First-principles data

We ran r2SCAN on tetragonal MgLa<sub>2</sub>SiO<sub>6</sub> (I4/m, #87) ((001)-plane biaxial strain: -2.4%) and found that its average volume per atom is 10.7 A^3/atom.
We ran r2SCAN on CuAgSr$_{2}$As$_{2}$ (#187) and found that its average volume per atom is 23.7 A^3/atom.